formula & space group & system & method & calculated band gap E_g [eV] \\
\hline
In₃AsSb₂ & P-3m1, no. 164 & P-3m1 ordered phase, 33% dissimilar pairs & MS-PBEl & 0.00 \\